rhombohedral CaHf$_3$N$_4$ (R$\bar{3}$m, No. 166) / r2SCAN meta-GGA / spin polarisation of the current, negative for the minority spin 0.00 % / lowest plasma frequency of any direction 3.95 eV / highest plasma frequency of any direction 5.36 eV / resistivity times mean free path 15.7 10⁻¹⁶ Ω m² / resistivity times mean free path, along the best axis 13.2 10⁻¹⁶ Ω m² / resistivity times mean free path, along the worst axis 25.6 10⁻¹⁶ Ω m²
tetragonal Bi$_2$OS$_2$ (P4/nmm, No. 129) / rev-vdW-DF2 / volume 22 Å³ per atom
chalcopyrite CuBSe$_2$ (I$\bar{4}$2d, No. 122) / r2SCAN meta-GGA / formation energy -0.2 eV per atom
tetragonal Ba$_2$Bi (I4/mmm, No. 139) / r2SCAN+rVV10 / formation energy -1.0 eV per atom